First-principles data

Formula; Symmetry; System; Functional; Remark; Highest Γ-point phonon frequency [cm^-1]
Mg1 Ni1; P4/mmm; -; HISS; without LO-TO splitting; 283
Ti3Co; Immm; +3% shear strain between [100] and [001]; MEAM (force field); "doubtful: it relaxed to a cell whose proportions differ from the given one's by over 8%; without LO-TO splitting"; 320